Calculated properties

Within transition-state theory on r2SCAN+rVV10, one HF molecule in low-density non-crystalline SiO2 (closest guest–host pair H···O at 2.25 Å, in one cell's bottleneck centred 2.9 Å from the nearest atom of the glass without the guest) (remark: not checked against measurements; the glass is a bond-switching model; may hold only below about 10^4 Pa; a lower path may be missing; uncertain by an order of magnitude or more; a real film may be far more permeable) is found to have a common logarithm of that cell's permeation coefficient in mol/(m s Pa) for a dilute gas at 25 °C of -9.9.